Simulation summary

Compound  Symmetry  Functional  Curie–Weiss θ [K]
BaFeSi4O10  P4/ncc  r²SCAN+U  0.028
Sr₂MnTaO₆  P2₁/c  r²SCAN+U  -42
CsW(PO4)2  C2/m  r²SCAN+U  1.1
RaMnN2  Cmce  r²SCAN  55